DFT results

r2SCAN with half a core hole gives an O atom (neighbours Ga at 1.89 Å (which has 4 O), Ga at 1.94 Å (4 O), Zn at 2.03 Å (4 O), Zn at 2.10 Å (5 O)) in InGaZnO₄ in a low-density amorphous state at 5.24 g/cm³ (quenched, defect-free, sample ID 2, 1 eV broadening applied, energy calibrant: measured ZnO peak) (remark: not checked against measurements; a learned potential made the glass) a cross section at the 1st of 2 maxima in the O K-edge NEXAFS spectrum of 1.54 Mb and an O K-edge XAS peak cross-section (peak 2 of 2) of 0.52 Mb.